Calculated properties

FeBiSbF8 (Cm) by PBEsol+DMFT -> long-time d-shell moment in the paramagnet (maximum over sites) 3.923 Bohr magnetons, largest instantaneous d-shell magnetic moment 3.933 Bohr magnetons
CsAlH₂(100) surface (Cmcm), slab thickness = 8.9 Å by HSE06 -> calculated direct band gap 0.349 eV
PdNi₅Te₈ (F4̄3m) by HSE06 -> density of states N(E) averaged over approximately E_F ± 0.4 eV 0.433 states/eV per atom
HfTaSe₂Te₂ (P2/m), nanosheet, number of layers: 1 by optB88-vdW (remark: doubtful: it includes the strain energy of another functional's geometry) -> enthalpy of formation -0.75 eV/atom
Ca₃UO₆ (R3̄), neutral H at an interstitial site, 40-site supercell by TM -> total magnetic moment per cell 1 Bohr magnetons, largest local magnetic moment (spin contribution) 0.610 Bohr magnetons
Bi2Sb2STe5 (Cm), neutral Sb-on-Te antisite (site 5 of 5), 30-atom cell by r²SCAN+D3(BJ) (remark: doubtful: the moment doesn't fit the electron count, so bands are partly filled on this k-mesh) -> total magnetic moment per cell 0.556 Bohr magnetons, largest local magnetic moment (spin contribution) 0.050 Bohr magnetons
La₅As₄S(110) surface (I4/mmm), slab thickness = 6.1 Å by HSE06 -> calculated E_gap 0.00 eV
VW₃(110) surface (Fm3̄m), slab thickness = 4.4 Å by r²SCAN -> electron work function 4.73 eV
GeSiC (I-4m2), Ga substituting for Si, 1 in 10 by r²SCAN+SOC (remark: doubtful: it includes the strain energy of another functional's geometry) -> substitution energy -0.45 eV
Hf₃SiN (Cmcm) by r²SCAN -> density of states N(E) averaged over approximately E_F ± 0.2 eV 0.373 states/eV per atom
Sc₈TaSbS₄ (Amm2) by r²SCAN -> density of states N(E) averaged over approximately E_F ± 0.4 eV 0.682 states/eV per atom, arithmetic mean of the Voigt and Reuss shear moduli 35.66 GPa, E_Hill 93.39 GPa, Voigt-Reuss-Hill Poisson ratio ν_VRH 0.309, longitudinal acoustic velocity (polycrystalline average) 5.342 km s⁻¹, polycrystalline transverse sound velocity 2.806 km s⁻¹
Ca₅MnP₄ (Cm) by r²SCAN (remark: not the ground state) -> largest local magnetic moment (spin contribution) 4.235 Bohr magnetons
ordered Ba₀.₅Sr₀.₅ZrO₃(100) surface (I4̄2m), slab thickness = 5.8 Å by PBEsol -> mean nearest-neighbour distance 2.102 angstrom, film thickness measured between the outermost atomic centers 4.723 angstrom, minimum interatomic distance 1.919 angstrom
Zr₃Pt₂PdZn₃(101̄0) surface (P6̄2m), slab thickness = 18.6 Å by HSE06 (remark: doubtful: it includes the strain energy of another functional's geometry) -> γ_surf 2.08 J m⁻²
Ba₃Zn₄Ge₂(110) surface (C2/m), slab thickness = 16.5 Å by HISS (remark: doubtful: it includes the strain energy of another functional's geometry) -> γ_surf 0.78 J m⁻²
Fe₃CoNi₁₂ (Amm2) by r²SCAN -> volumetric mass density 8.956 g/cm^3, mean nearest-neighbour distance 2.459 angstrom, unit-cell edge length a 4.961 angstrom, cell parameter along the b axis 4.962 angstrom, lattice parameter c 14.02 angstrom, mean nearest-neighbour (NN) distance of cobalt for a coordination number of 12 2.472 angstrom